DFT results

* hydroxylated monoclinic HfO2 (-111) facet with 2.3 terminal OH and 2.3 μ-OH groups per nm², surface Hf atom (bonded to 7 O; 1.8 Å below the adsorbate-free surface's top heavy atom) beside intact adsorbed AlMeCl2, adsorbed at an areal density of 0.76/nm²: r2SCAN ΔSCF on r2SCAN+rVV10 geometries (remark: its lab check passed, but had no case like this; its calibration, in a metal, may not carry over; a bond of the surface opens; less sure for a transition metal in a compound) core-level Hf 4f7/2 binding energy (from the vacuum level of the adsorbate-free surface, calibrated to one measured line) 21.47 eV